Calculated properties

formula; system; method; remark; Rh 3d5/2 core-electron binding energy (CEBE) from E_F on a scale anchored to one measured line [eV]; E_B(Rh 3d5/2) − E_B(substrate Rh 3d5/2) [eV]
bare Rh(111); "surface Rh atom (bonded to H and 9 Rh; level with the adsorbate-free surface's top heavy atom; one of 6 alike) beside reacted SiH3(NiPr2) (split into C6H14NSi (on Rh) and 3 × H (on Rh)), coverage 1.01 per nm²"; RPBE ΔSCF on r²SCAN+rVV10 geometries; "its lab check passed, but had no case like this; other products may be lower"; 306.82; -0.40